- Mo$_{3}$Ti [Immm, no. 71], (0 1 0) surface, film thickness 4.4 Å: PET-OMAD-S (machine-learned potential) E$_{surf}$ 2.7 J/m^2
- Al$_{5}$Ir$_{4}$Nb [P4/mmm, no. 123], (1 1 0) surface, film thickness 8.4 Å: r²SCAN E$_{surf}$ 2.1 J/m^2
- ScPd2Ga [P63/mmc], (10-10) surface, 7.4 Å film: GGA-PBEsol E$_{surf}$ 1.9 J/m^2
- Y2RhGa3 [P63/mmc], (10-10) surface, 4.7 Å film: GGA-PBEsol E$_{surf}$ 1.3 J/m^2
- Al$_{2}$Cu$_{3}$Pd$_{4}$ [P$\bar{3}$m1, no. 164], (10$\bar{1}$1) surface, film thickness 9.9 Å: r2SCAN+SOC (remark: doubtful: it includes the strain energy of another functional's geometry) E$_{surf}$ 2.0 J/m^2
- As$_{2}$CuPd$_{7}$ [I4/mmm, no. 139], (1 0 0) surface, film thickness 7.9 Å: HSEsol (remark: doubtful: it includes the strain energy of another functional's geometry) E$_{surf}$ 1.3 J/m^2
- AgCl$_{6}$Fr$_{2}$Sc [Fm$\bar{3}$m, no. 225], (1 1 0) surface, film thickness 7.3 Å: HSE E$_{surf}$ 0.2 J/m^2
- Mg$_{3}$MnO$_{4}$ [I4/mmm, no. 139], (1 0 0) surface, film thickness 6.4 Å: rigid-ion Morse (force field) (remark: not the ground state) E$_{surf}$ 1.1 J/m^2
- CsRbSbTl [Imm2, no. 44], (1 0 0) surface, film thickness 6.9 Å: MS-B86bl (remark: doubtful: it includes the strain energy of another functional's geometry) E$_{surf}$ 0.2 J/m^2
- MgOsO4 [Cmmm], (010) surface, 6.5 Å film: HSE12+SOC (remark: doubtful: it includes the strain energy of another functional's geometry) E$_{surf}$ 0.7 J/m^2
- Mg$_{3}$Rh$_{4}$Ti [R$\bar{3}$m, no. 166], (11$\bar{2}$0) surface, film thickness 6.5 Å: PET-MAD-S 1.6 (machine-learned potential) E$_{surf}$ 2.0 J/m^2
- InIr$_{2}$W [P4/mmm, no. 123], (1 1 0) surface, film thickness 12.1 Å: r²SCAN E$_{surf}$ 2.2 J/m^2
- AgInS2 [Pna21], (100) surface, 7.0 Å film: r2SCAN+D4 E$_{surf}$ 0.5 J/m^2
- HfGe2 [P6222], (0001) surface, 16.3 Å film: DFT-LDA (remark: doubtful: it includes the strain energy of another functional's geometry) E$_{surf}$ 1.9 J/m^2
- Co$_{2}$Fe$_{2}$NiPt [P$\bar{3}$m1, no. 164], (10$\bar{1}$0) surface, film thickness 14.0 Å: EAM (force field) E$_{surf}$ 2.3 J/m^2
- orthorhombic SnTi$_{3}$, (0 1 0) surface, film thickness 10.4 Å: HSEsol (remark: doubtful: it includes the strain energy of another functional's geometry) E$_{surf}$ 1.9 J/m^2